Within PBE, tetragonal W$_{3}$MoO$_{12}$ (space group P4mm, tetragonal) (+1.6% biaxial strain parallel to (001), zero out-of-plane strain) is found to have an avg. NN distance r$_{NN}$ of 1.846 angstrom, a shortest bond length from W to its first coordination sphere of 1.754 angstrom and a distance from W to its farthest first-shell neighbor of 1.940 angstrom.
orthorhombic Hf$_{2}$TaTiO$_{8}$ (space group Pmm2, orthorhombic) was studied in LDA, where its ρ equals 9.691 g/cm³, its avg. NN distance r$_{NN}$ equals 2.005 angstrom, its lattice parameter a equals 3.482 angstrom, its cell length b equals 6.992 angstrom, its lattice parameter c equals 5.024 angstrom and its average Ta-site bond length (8 nearest neighbors) equals 2.117 angstrom.